Calculated properties

One Ne atom in Sc2O3 (amorphous) was studied in rev-vdW-DF2 on r2SCAN+rVV10 geometries (remark: not checked against measurements; a learned potential made the glass; in some cells one of the path's saddles is unconfirmed, so the barrier may be too low, or a lower path may be missing, or the gas only turns or shifts at the saddle), where its overall permeation barrier along the optimal minimum-energy path (MEP) through the glass, referenced to the isolated gas species (5-cell median) equals 2.74 eV and its overall diffusion barrier along the optimal minimum-energy path (MEP) through the glass, referenced to the lowest-energy site (5-cell median) equals 1.75 eV.

One Xe atom in normal-density amorphous SiO2 generated by bond switching (at one cell's bottleneck, in a ring of 10 Si and 10 O atoms, centred 2.56 Å from the nearest atom of the undisturbed glass, closest contact Xe to O 2.92 Å) was studied in r2SCAN on r2SCAN+rVV10 geometries (remark: not checked against measurements; the glass is a bond-switching model), where its permeation energy barrier ΔE_perm (top of the easiest pathway through the glass, with the free gas as zero) equals 1.67 eV and its migration energy Em (deepest site to the peak of the lowest-barrier path across the glass) equals 1.59 eV.

One He atom in amorphous TiSi2O6 was studied in r2SCAN+rVV10 (remark: not checked against measurements; a learned potential made the glass), where its overall permeation barrier along the optimal minimum-energy path (MEP) through the glass, referenced to the isolated gas species (5-cell median) equals 0.25 eV and its zero-point-corrected permeation barrier (maximum along the most favorable pathway through the glass, referenced to the isolated gas-phase species, median of 5 simulation cells) equals 0.30 eV.

One triplet O2 molecule in HfAl2O5 (amorphous) was studied in r2SCAN on r2SCAN+rVV10 geometries (remark: not checked against measurements; a learned potential made the glass; the search can miss sites where the gas takes an electron or reacts; for the intact gas, which may also react with the glass; in some cells the gas is partly an ion, which semilocal DFT favours, or the barrier is only a lower bound for its path, or a lower path may be missing, or some of the gas's spin passes to the glass, or one of the path's saddles is unconfirmed, so the barrier may be too low, or what the saddle joins is unconfirmed, or the top is approximate, as no saddle converged, or another electronic state may be lower), where its overall permeation barrier along the optimal minimum-energy path (MEP) through the glass, referenced to the isolated gas species (5-cell median) equals 3.80 eV and its overall diffusion barrier along the optimal minimum-energy path (MEP) through the glass, referenced to the lowest-energy site (5-cell median) equals 2.81 eV.

One N2 molecule in amorphous As2Se3 (at one cell's bottleneck, centred 2.36 Å from the nearest atom of the undisturbed glass, closest contact N to Se 2.76 Å) was studied in PBE0-D3(BJ) on r2SCAN+rVV10 geometries (remark: not checked against measurements; a learned potential made the glass; one of the path's saddles is unconfirmed, so the barrier may be too low; a lower path may be missing), where its permeation energy barrier ΔE_perm (top of the easiest pathway through the glass, with the free gas as zero) equals 0.96 eV and its migration energy Em (deepest site to the peak of the lowest-barrier path across the glass) equals 1.15 eV.